gaseous Mo(CO)3(PH3), name: tricarbonyl(phosphine)molybdenum
functional: ωB97M-V//ωB97X-D3(BJ)
Mo 4d character of the vertically ionized orbital: 70 %
O 2p character of the vertically ionized orbital: 16 %
C 2p character of the vertically ionized orbital: 9 %
r_rms (ionized orbital, vertical ionization): 1.8 Å